DFT results

| crystal | space group | case | method | result |
|---|---|---|---|---|
| trigonal SnSi₂Ge₃ | P3m1 | neutral germanium interstitial, 24-atom simulation cell | PBE | D(E) averaged from about 0.4 eV below to about 0.4 eV above EF 0.198 states/eV per atom |
| TiRuNiGa | P4mm | - | PBEsol | D(E) averaged from about 0.2 eV below to about 0.2 eV above EF 0.387 states/eV per atom |